First-principles data

formula; symmetry; case; experiment; theory; remark; result
oxygen vacancy in amorphous indium–gallium–zinc oxide (In:Ga:Zn atomic ratio 3:2:1); -; structure 7, 174 atoms per cell; -; HSE06 (relaxed in HSE06); "a learned potential made the glass; not checked against measurements"; long-range E_m from the lowest-energy site in the +2 charge state 1.14 eV
an O vacancy holding one H in amorphous In-Ga-Zn oxide (In:Ga:Zn = 5:1:6); -; mean over sites; -; HISS; "a learned potential made the glass; not checked against measurements; in r2SCAN it would probably ionise first at some sites"; "minimum one-step migration barrier of H from a metal cation to a lattice oxygen, giving OH, in the +1 charge state 1.38 eV; E_a,min of a single metal-to-metal H hop, q = +1 1.41 eV"
alpha-aluminium oxide; R3̄c, #167; chlorine substitutional on oxygen adjacent to a hydrogen interstitial (Cl_O–Hᵢ), charge state 0; -; r²SCAN; such values missed their lab check; "O 1s core-electron binding energy shift ΔCEBE referenced to defect-free bulk (initial-state model, mean of 2 atoms at a distance of 1.6 Å from the defect centre) 0.06 eV; O 1s binding energy shift relative to defect-free bulk in the initial-state approximation (single atom 2.4 Å from the defect centre) 0.17 eV; initial-state O 1s ΔBE referenced to the defect-free host (1 atom, distance to defect center 2.6 Å, algebraic minimum over 2 nonequivalent sites at that distance) -0.23 eV; O 1s BE shift vs. defect-free bulk in the initial-state approximation (single atom 2.6 Å from the defect centre, higher-valued of 2 environments at this distance) 0.03 eV; O 1s binding energy shift relative to defect-free bulk in the initial-state approximation (single atom 2.7 Å from the defect centre) -0.37 eV; O 1s binding energy shift relative to defect-free bulk in the initial-state approximation (single atom 2.9 Å from the defect centre) -0.16 eV"
pristine copper (111) substrate; -; Al atom (bonded to 2 C and Cl, and to 3 Cu of the surface) of intact adsorbed AlMe2Cl, areal coverage of 1.14 per square nanometer; -; PBEsol ΔSCF on r2SCAN+rVV10 geometries; not checked against measurements; ΔE_B(Al 2p3/2) relative to Al bound to 2 C and Cl in gaseous Me2AlCl, after adding the work function Φ of the adsorbate-free surface -2.90 eV
Si(001)-(2×1):H surface with SB steps of the rebonded type, bare only at the reaction site; -; reaction PH3(g) → PH2* + H* (dissociative adsorption) at two neighbouring rebonded atoms at a step's foot (bare Si and bare Si), A = 4.73 nm² per surface cell; -; r2SCAN+rVV10; this method missed its lab check on barriers; "surface reaction barrier from the adsorbed reactant, E_act 0.04 eV; energy of the transition state above the separated reactants -0.92 eV; activation energy of the reverse reaction 1.67 eV"
Nb; Im-3m; C trapped at a vacancy, C next to 6 Nb, including the vacancy's formation, C taken from CH4 with release of H2; -; r2SCAN+rVV10 on rescaled r2SCAN geometries; not checked against measurements; "dissolution energy neglecting zero-point vibrations 2.70 eV; energy of dissolution (r2SCAN ZPVE included) 2.14 eV"
4H-carborundum; -; carbon-on-silicon antisite adjacent to a phosphorus substitutional on silicon (C_Si–P_Si), 4H polytype, charge +1, on the Si site with 4 C at 1.88 to 1.89 Å, atom: P with 4 C at 1.81 to 1.87 Å, part of the defect; -; PBEsol ΔSCF on r2SCAN geometries; such values missed their lab check, which had only other elements; P 2p core-level shift with respect to P_Si in the +1 charge state -0.02 eV
gas-phase ion-pair formation e⁻ + W(CO)(NH3) → W(NH3)⁻ (as loosely held pieces) + CO⁺ + e⁻; -; -; -; CCSD(T)//ωB97X-D3(BJ); not checked against measurements; E_th (thermochemical, 0 K) 15.13 eV
the Σ3 (110)/(114)[1-10] asymmetric tilt grain boundary in CsCl-type NiAl; -; -; -; LAK + Landauer transport; the same calculation in r2SCAN missed its lab check on pure metals' clean boundaries; "area-specific resistance 0.764 fΩ m²; mean electron reflectance with the (110) grain as the incident side 44.4 %; mean electron reflectance with the (114) grain as the incident side 42.9 %; G/A (Landauer) 0.5713 ×10¹⁵ S/m²"
monoclinic hafnium dioxide; -; cobalt substitutional on hafnium (Co_Hf), 0 charge state, S = 5/2, symmetry close to C1; -; DD-PBE0 on HSE06 geometries; a lower, rearranged state exists; "net spin magnetization summed over all Co sites 3.18 electrons; net spin magnetization summed over all Hf sites 0.00 electrons; net spin magnetization summed over all O sites 1.82 electrons"
SnMe(NMe2)3 adsorbed on α-cristobalite SiO2(101) with 4.9 single silanols per nm²; -; molecular adsorption, coverage 0.61 nm⁻²; -; r2SCAN+rVV10; -; "deformation energy of the surface 0.46 eV; energy cost of distorting the adsorbate from its free geometry to its adsorbed geometry 0.24 eV; adsorbate-surface interaction energy relative to the deformed fragments -2.13 eV; ΔE_c,nl on adsorption (nonlocal dispersion term) -0.52 eV"
rock-salt tantalum monocarbide; Fm3̄m, #225; -; a = 4.453 Å (B1 (NaCl type)); PBEsol; -; lattice parameter a 4.439 Å
β-Si₃N₄ (0001) with surface densities of 6.0 nm⁻² for NH₂ and 6.0 nm⁻² for NH; -; "surface N atom (bonded to H and Si, and to Si of the adsorbate; donating an H bond to N; 0.1 Å below the adsorbate-free surface's top heavy atom) beside the adsorbed product of the step N-H* + SiCl4 → N-SiCl3* + HCl, areal coverage of 0.67 per square nanometer"; -; HSE06 ΔSCF on r2SCAN+rVV10 geometries; "its lab check passed, but had no case like this; the product may have lower forms"; "N 1s BE (vs. E_vac of the adsorbate-free surface, one-point calibration to experiment) 401.70 eV; ΔE_B(N 1s) relative to the substrate line 1.27 eV"
gaseous RuCl⁻; -; anion of: ruthenium monochloride; -; ωB97M-V//ωB97X-D3(BJ); -; multiplicity of the electronic ground state 5
native cobalt oxide, modelled as wurtzite CoO(0001) with 5.7 bridging OH/nm²; -; inhibitor layer of acetic acid (bound by AcOH + OH* → C2H3O2* + H2O), 0.7 molecules per nm² in a 1.40 nm² surface cell; -; r2SCAN+rVV10; -; "highest occupied level of the slab relative to vacuum -4.09 eV; conduction-band edge of the slab with respect to the vacuum level -3.15 eV"
ZnO (zinc(II) oxide); -; nitrogen substitutional on oxygen adjacent to a nitrogen substitutional on oxygen (N_O–N_O), charge +1, spin 1/2, about C1 symmetry, nucleus: N with 1 N at 1.18 Å and 2 Zn at 2.10 to 2.16 Å, part of the defect and with the most spin; -; PBEsol on HSE06 geometries; this charge is never the stable one; "isotropic hyperfine parameter A_iso of ¹⁴N 4.55 MHz; nitrogen-14 anisotropic hyperfine parameter (A∥ − a)/2 20.1 MHz; ¹⁴N nuclear quadrupole coupling constant 4.28 MHz; ∫(ρ↑ − ρ↓) dV over the atom's Voronoi cell 0.363 electrons"
InP (indium(III) phosphide); -; Alᵢ diffusion, path: the lowest for long-range travel, charge +3; -; HSE06; the same calculation in r2SCAN missed its lab check; "lowest eigenvalue of the saddle-point elastic dipole tensor relative to the orientation-averaged ground state (positive for lattice expansion) -5.9 eV; middle eigenvalue of ΔP = P_saddle − ⟨P_ground state⟩, with ⟨ ⟩ the average over orientations (positive for lattice expansion) -3.6 eV; largest principal value of the saddle-point elastic dipole tensor relative to the orientationally averaged ground-state dipole tensor (positive for lattice expansion) 0.5 eV"
N solute at the (101̄3)[12̄10] symmetrical tilt grain boundary in hcp Ru; -; one segregated atom for every 0.67 nm² of boundary; -; r²SCAN; "only its sign was checked against measurements; the host has moments that may be an artifact"; "Rice-Wang embrittlement energy per solute atom, signed negative for embrittlers and positive for cohesion enhancers, solute at its lowest-energy site on either fracture surface -1.29 eV; solute-induced change in work of separation, with the solute at its most stable site on either fracture surface -0.31 J m-2"
low-density amorphous InGaZnO₄ (5.53 g/cm³); -; "In atom (bonded to 5 O and 1 H; to 6 O without the defect; 1.96 Å from the defect) at an O vacancy holding one H (charge +1; as H on metal; the missing O was bonded to 2 In and 1 Zn; nearest metals In at 2.1 Å, In at 2.1 Å, Zn at 2.7 Å, Zn at 3.6 Å and Zn at 3.6 Å)"; -; r²SCAN; "not checked against measurements; a learned potential made the glass; without the cell's charged background, about 0.2 eV higher per unit of positive charge; with the core hole its sign may differ"; "In 1s XPS binding energy shift (initial-state approximation) referenced to the mean of all In sites in the defect-free film 0.45 eV; initial-state In 1s core-level binding energy shift relative to the same atom in the defect-free structure 0.65 eV"
a shorted capacitor of tetragonal (P4mm) KNbO3 (001) between SrO-ended SrNbO3(001) electrodes; -; 17 cation planes thick, ending in NbO2, cubic perovskite SrNbO3 strained to fit the film, abrupt single-domain model; -; PBEsol on r2SCAN+rVV10 geometries; "not checked against measurements; sensitive to the k-mesh; carriers spilled into the film in r2SCAN+rVV10, so barriers and fields reflect a pinned band edge, not the interface; rough, as the potential in the film isn't linear"; out-of-plane electric field in the film (negative when opposite to the polarization) 0.3 MV/cm
O-site N in amorphous Ga-Zn mixed oxide ([Ga]:[Zn] = 1:2); -; in place of an O atom that was bonded to Ga at 1.86 and 1.87 Å and Zn at 2.00 Å, Fermi level at the bottom of the conduction band, with 1/2 N₂ and 1/2 O₂ as references; -; HISS; "a learned potential made the glass; not checked against measurements, and a related check on crystals missed; one site in one model"; "formation energy in charge state +1 6.26 eV; formation energy in charge state -1 3.02 eV"
free-standing (100)-cut membrane of rutile-structured SnO₂ (P42/mnm) comprising 3 cationic layers; -; bare surfaces; -; one-shot HSE06 on r2SCAN+rVV10 orbitals and geometries; "not checked against measurements; the k-mesh can miss a band edge"; IP (average of both sides) 9.02 eV
ZrN (zirconium mononitride); Fm3̄m, #225; Cl randomly substituted for N, 12% of N sites, equivalent to 5.8 per 100 total lattice sites; -; r2SCAN on PBEsol geometries; -; "approximate Zr share of the projected DOS at the Fermi level 84 %; approximate N share of the projected DOS at the Fermi level 15 %; approximate Cl share of the projected DOS at the Fermi level 1 %"
decomposition of adsorbed AlCp(N(CH₃)₂)2 to adsorbed AlCp(N(CH₃)₂) and adsorbed N(CH₃)₂ on the Al/Co-terminated (110) surface of CoAl; -; -; -; harmonic transition-state theory on optB88-vdW//rev-vdW-DF2; "the same calculation in rev-vdW-DF2 missed its lab check on barriers; the program warned about an electronic state"; "decadic logarithm of the forward rate coefficient in s⁻¹ at 200 °C 6.2; decadic logarithm of the forward rate coefficient in s⁻¹ at 300 °C 7.5; decadic logarithm of the forward rate coefficient in s⁻¹ at 400 °C 8.4"
TaI on Si-terminated TaSi₂(101̄2); -; -; -; rev-vdW-DF2; this method missed its lab check; formation energy referenced to solid Ta and gas-phase HI and H₂ -1.71 eV
zincblende Ga₀.₇₅Sc₀.₂₅N doped with O on 12.5% of anion sites and compensated by vacancies on 4.17% of cation sites; -; zero stress, one Ga₃₄Sc₁₂N₄₂O₆ special quasirandom structure (SQS); -; LDA; not checked against measurements; relative energy (wurtzite phase = 0) 48.4 meV per formula unit
SiH₄* + I* -> SiH₃* + HI* step on the Si-terminated tetragonal MoSi₂(112) slab; -; -; -; optB88-vdW//rev-vdW-DF2; the same calculation in rev-vdW-DF2 missed its lab check; E_a relative to separately adsorbed reactants 1.21 eV
removal of one chlorine atom from an isolated CFClI₂ molecule to leave CFI₂; -; -; -; B2GP-PLYP-D3(BJ)//ωB97X-D3(BJ); not checked against measurements; bond strength (BDE, 0 K) 3.05 eV
LaF3(0001); -; reaction La* + 3 F* + SiBr4(g) → La vacancy + LaF2Br(g) + SiFBr3(g) at a top La atom (originally bonded to 9 F), 1.33 nm² cell; -; r2SCAN+rVV10; this method missed its lab check on which materials etch; ΔE_overall per atom removed 5.67 eV
amorphous oxide of In and Zn in the atomic ratio 1:2; -; "In atom (neighbours O at 2.08, 2.14, 2.14, 2.18 and 2.24 Å; nearest metal Zn at 2.93 Å; 7.38 Å from the defect) at an O vacancy (charge +1; the missing O was bonded to 1 In and 3 Zn; nearest metals In at 2.2 Å, Zn at 2.4 Å, Zn at 2.5 Å, Zn at 2.6 Å and Zn at 3.3 Å)"; -; HSE06 on r2SCAN geometries; "not checked against measurements; a learned potential made the glass; the structure isn't a minimum in HSE06; it may ionize in a larger cell; this method's Ga and In couplings were 30 to 70% too small in two measured radicals; the isotropic part lacks core polarization; this form is never the stable one in HSE06"; "¹¹⁵In Fermi contact hyperfine coupling 12.1 MHz; A_min(¹¹⁵In) (hyperfine principal value of smallest magnitude) 11.8 MHz; principal ¹¹⁵In hyperfine coupling constant of intermediate magnitude 11.9 MHz; ¹¹⁵In hyperfine coupling tensor principal component (largest in magnitude) 12.6 MHz"
TiN(111) ending in a complete oxygen layer at the would-be nitrogen sites, with every third O atom bonded to H; -; "reaction O-[C5H13O2Si]* + HfCl4 → O-HfCl3* + [C5H13O2Si]Cl at a full inhibitor layer of trimethoxy(propyl)silane (bound by Si(nPr)(OMe)3 + H* → SiC5H13O2* + CH4O; 1.8 per nm²), surface cell area 1.62 nm², p = 10 Pa"; -; transition-state theory on r2SCAN+rVV10; "not checked against measurements; from a constrained structure, not a true saddle; the final products' energy is unknown; with estimated vibrations"; "log10(net TOF / s⁻¹) at 150 °C, without competing reactions -42.5; log10(net TOF / s⁻¹) at 250 °C, without competing reactions -34.7; log10(net TOF / s⁻¹) at 350 °C, without competing reactions -29.4"
pristine iridium (111) substrate; -; O atom (bonded to 3 Ir of the surface) of reacted RuO4 (split into O3Ru (on Ir) and O (on Ir)), areal coverage of 0.98 per square nanometer; -; r2SCAN on r2SCAN+rVV10 geometries; other products may be lower; "O Bader charge (ground state) -0.79 e; QTAIM charge of O in the presence of the core hole, including the hole's charge -0.63 e; change in adsorbate Bader electron population from the ground state to the core-hole state (overestimates electron transfer) 0.88"